At the ωB97M-V/C-PCM//B3LYP-D4 level, Si–O bond cleavage by aqueous F⁻ in SiF3-OGe(OH)3 (a cluster model of SiGe oxide) (explicit solvation by 3 further H2O, 1 mol dm⁻³ etchant, by an associative mechanism) (remark: this method missed its lab check; the change with temperature is unreliable) shows a log10 of the pseudo-first-order Eyring rate constant per bond in s⁻¹ at 80 °C and 1 mol/L etchant of 5.1. At the B2GP-PLYP-D3(BJ)//ωB97X-D3(BJ) level, the loss of H⁻ from Sn(O)H on gas-phase electron attachment to leave neutral SnO (remark: not checked against measurements) shows a 0 K thermochemical limit for the reaction of -0.15 eV. At the r²SCAN level, a Zn atom (bonded to 4 O at 1.91 to 2.10 Å) in non-crystalline InGaZnO4 formed by cooling at 3 kelvin per picosecond (defect-free quenched configuration #5) (remark: such values missed their lab check; a learned potential made the glass) shows a ⁶⁷Zn quadrupolar coupling constant C_Q of -24.4 MHz and a quadrupolar asymmetry parameter ηQ of 0.53. At the r²SCAN+rVV10 level, an F atom (bonded to W, and to Mo of the surface; one of 2 alike) of intact adsorbed WF6 on Mo(110)-(2×1) with 0.5 ML of O in threefold hollow sites (0.89 nm⁻² coverage) shows a F–W bond length of 2.08 Å, an adsorbate–substrate bond distance d(F–Mo) of 2.17 Å and a height relative to the topmost heavy atom of the surface before adsorption of 1.0 Å. According to LAK on r²SCAN geometries, a Ga atom (bonded to 5 O at 1.84 to 2.24 Å) in non-crystalline In–Ga–Zn oxide with [In]:[Ga]:[Zn] = 2:2:1 (defect-free quenched configuration #6) (remark: such values missed their lab check; a learned potential made the glass) has a C_Q(⁷¹Ga) of 16.4 MHz. According to HSE06, Na on C's site in 3C-SiC [F-43m] (remark: a less sure level) has a transition level ε(+3/+2) measured from the VBM of 1.13 eV and a transition level ε(+3/+2) measured down from the CBM of 1.10 eV. According to ωB97M-V//ωB97X-D3(BJ), the gas-phase ion-pair formation e⁻ + GeCl3(OPh) → GeCl3⁻ + OPh⁺ + e⁻ (remark: not checked against measurements) has a 0 K thermochemical limit for the reaction of 7.51 eV. According to PBE0-D3(BJ)//ωB97X-D3(BJ), the gas-phase dissociation SiF2(NH2)2 → SiF(NH2)2 + F (remark: not checked against measurements) has a D_0 of 6.80 eV. According to RPBE//rev-vdW-DF2, CHC(O)CHCO adsorbed on Ru(10-11) (remark: the same calculation in rev-vdW-DF2 missed its lab check) has a formation energy taking CH4(g), H2O(g) and H2(g) as reference states of 5.95 eV. According to r²SCAN ΔSCF, a defect pair of a native Ga interstitial and P substituting for N (Ga_i–P_N) in wurtzite GaN [P6_3mc] (charge +3, atom: P with 5 Ga at 2.24 to 2.42 Å, part of the defect) (remark: such values missed their lab check, which had only other elements) has a P 2p core-level shift with respect to P_Ga in the +2 charge state of -4.35 eV, an initial-state contribution to the P 2p core-level shift relative to substitutional P on the Ga site in charge state +2 of -3.75 eV and a final-state relaxation contribution to the P 2p BE shift (reference: P on the Ga sublattice at charge +2) of -0.60 eV. At the r²SCAN-D4//ωB97X-D3(BJ) level, the gas-phase dissociative ionization e⁻ + C2F → CF + C⁺ + 2 e⁻ (parent molecule: fluoroethynyl radical) (remark: not checked against measurements) shows a 0 K thermochemical limit for the reaction of 17.09 eV. According to rev-vdW-DF2, CH3Br adsorbed on Si-terminated tetragonal MoSi2(112) (remark: this method missed its lab check on binding energies) has a Gibbs free energy change on adsorption (harmonic) at 200 °C and 10 Pa of 0.62 eV, a Gibbs free energy change on adsorption (harmonic) at 300 °C and 10 Pa of 0.83 eV and a Gibbs free energy change on adsorption (harmonic) at 400 °C and 10 Pa of 1.03 eV. At the transition-state theory on ωB97M(2)//PBE0-D3(BJ) level, the gas-phase reaction As(OMe)3 → AsH(OMe)2 + HCHO (remark: not checked against measurements) shows a base-10 logarithm of the high-pressure limiting rate constant (in s⁻¹) at 200 °C of -12.6, a base-10 logarithm of the high-pressure limiting rate constant (in s⁻¹) at 300 °C of -8.2 and a base-10 logarithm of the high-pressure limiting rate constant (in s⁻¹) at 400 °C of -5.0. At the r²SCAN level, a defect pair of a La monovacancy and F substituting for O (V_La–F_O) in hexagonal La2O3 [P-3m1] (minimum-energy configuration at every charge state) (remark: not checked against measurements) shows a defect relaxation volume in charge state -3 at EF = E_VBM of 8.1 Å³ and a relaxation volume ΔV_rel of the -3 charge state, Fermi energy at the conduction band edge of 7.2 Å³. At the HSE06 level, Ru substituting for Ga (Ru_Ga) in zinc-blende GaAs [F-43m] (total magnetic moment 0 μB for q = +1 and 1 μB for q = 0) shows a configuration-coordinate difference ΔQ between the q = +1 and q = 0 equilibrium geometries of 2.64 amu^½ Å and a largest atomic displacement between the +1 and 0 charge states of 0.13 Å. At the ωB97M-V//r²SCAN+rVV10 level, the etch step (*Si)2(*SiH)GeF + HF(g) → (*Si)(*SiH)GeF2 + *SiH (HF breaking the Ge-Si back bond; Ge in place of the reacting Si atom) on dimer-reconstructed Si(100)-(2×1) surface with each dimer atom capped by one H (1.18 nm² supercell) (remark: not checked against measurements) shows a binding energy of the reactant on the surface before reaction (negative if bound) of -0.54 eV and a ΔE from the separated reactants to the product of -0.04 eV. At the transition-state theory on optB88-vdW//r²SCAN+rVV10 level, the reaction O-H* + Hf(MeCp)2Me(OMe) → O-Hf(MeCp)2Me* + MeOH (Hf(MeCp)2Me(OMe) = methoxo(methyl)bis(methylcyclopentadienyl)hafnium) at a full inhibitor layer of butanethiol (bound by BuSH + OH* → C4H9S* + H2O; 3.3 per nm²) on a-HfO2 slab with 6.7 surface OH per nm² (surface cell area 1.19 nm², p = 10 Pa) (remark: not checked against measurements; a surface atom is drawn up, over an unknown barrier; an unconfirmed saddle; one patch of a glass that a learned potential made; other bonds change too; the separated products may be too high; with estimated vibrations) shows a log10 of the net rate per site in s⁻¹ at 150 °C, ignoring competing reactions of -11.2, a log10 of the net rate per site in s⁻¹ at 250 °C, ignoring competing reactions of -9.8 and a log10 of the net rate per site in s⁻¹ at 350 °C, ignoring competing reactions of -9.0. At the ωB97X-D3(BJ) level, the gas-phase abstraction Ru(EtCp)(dmpd) + H → Ru(CH3C(CH2)CHC(CH2)CH2)(EtCp) + H2 (dmpd: 2,4-dimethylpentadienyl) shows a partial atomic charge (Hirshfeld) on Ru in product 1 of 0.41 e, a second-product H–H separation for the newly formed bond of 0.76 Å and a Mayer bond order of the new H-H bond in the second product of 1.00. According to r²SCAN+rVV10, the 180° DW on (21-30) in wurtzite-type Ga0.750Sc0.250N (IDB* inversion domain boundary, kinks every 2½ unit cells, wall step by motion of these kinks, one realization of random disorder on 216 sites) has a cell length a (monodomain) of 3.262 Å and a lattice parameter c of a single domain of 5.216 Å. According to r²SCAN ΔSCF, a Zn atom (neighbours O at 1.87, 1.91, 2.08 and 2.10 Å; nearest metal Ga at 2.68 Å; 2.24 Å from the defect) at interstitial H (charge +1; as a hydroxyl; nearest metals Zn at 2.2 Å, Zn at 2.4 Å, Zn at 2.5 Å, Ga at 2.7 Å and Zn at 2.9 Å) in amorphous gallium-zinc oxide (2:1 Ga:Zn) (remark: not checked against measurements; a learned potential made the glass; without the cell's charged background, about 0.2 eV higher per unit of positive charge) has a ΔBE(Zn 2p) relative to the Zn mean in the defect-free film of 0.54 eV. At the optB88-vdW//r²SCAN+rVV10 level, the reaction RuO3(OH)* + H2 → RuHO2(OH)2* on AlN(0001), with NH2 on three in four of the top Al atoms and NH3 on the rest, carrying the product of N-H* + RuO4 → N-RuO3(OH)* (1.00 nm² cell) (remark: not checked against measurements; the polar slab has an unscreened field; the reference surface relaxed to a lower form; the surface rearranged as it relaxed) shows a transition-state level, with the zero of energy at the separated reactants of 2.04 eV and a highest barrier measured from an on-path minimum of 2.13 eV. According to r²SCAN, antipolar Pbca-Hf0.5Zr0.5O2 with 6.25% of the host cations replaced by lanthanum and 1.56% of the oxygen sites left vacant to compensate (stress-free, Hf15Zr15La2O63 SQS supercell, one configuration) (remark: not checked against measurements) has an energy relative to the polar o-phase (Pca2_1) of -6.0 meV per formula unit. According to LAK + Boltzmann transport with a constant mean free path, LaNi [Cmcm] (r2SCAN structure, axes a < c < b) (remark: the same calculation in r2SCAN missed its lab check; so anisotropic that a polycrystal's value can lie far from the mean) has a 295 K ordinary Hall coeff. (low field, B along a, − for electrons, + for holes) of -2.85 ×10⁻¹⁰ m³/C, an ordinary Hall coefficient for B ∥ b and ωcτ ≪ 1 at 295 K (RH < 0 for electrons) of 0.100 ×10⁻¹⁰ m³/C, a low-field ordinary Hall coeff. (295 K, B ∥ c, n-type negative) of -0.066 ×10⁻¹⁰ m³/C and a 295 K ordinary Hall coeff. (low field, avg. over directions, − for electrons, + for holes) of -0.938 ×10⁻¹⁰ m³/C. At the a collision-limit estimate on ωB97M-V//PBE0-D3(BJ) level, the gas-phase reaction GaH2Ph → GaH2 + Ph (remark: not checked against measurements) shows a log10 of an upper bound on the high-pressure rate constant in s⁻¹ at 200 °C of -21.8, a log10 of an upper bound on the high-pressure rate constant in s⁻¹ at 300 °C of -14.8 and a log10 of an upper bound on the high-pressure rate constant in s⁻¹ at 400 °C of -9.9.